Simulation summary

Q: What does DFT-r2SCAN give for Ti at the Σ7 (321)[-111] symmetric tilt grain boundary in fcc Ir (substituting on the most open Ir site, one solute atom per 0.83 nm²) (remark: this method missed its lab check)?
A: The impurity segregation energy with respect to the substitutional position in bulk Ir (negative = attractive) is 0.01 eV.

Q: What does DFT-PBEsol give for nickel at the coincidence-lattice interface of iridium (111) with the titanium-terminated (111) face of TiN (Γ = 1/1.02 atoms/nm², 16:13 interface supercell, twisted by 13.9°, TiN lattice strained 0.8% and 0.8%) (remark: not checked against measurements; an idealized interface, with no sites tried inside the TiN)?
A: The segregation energy at the preferred site with respect to the substitutional position in bulk Ir (negative = exothermic) is -0.23 eV.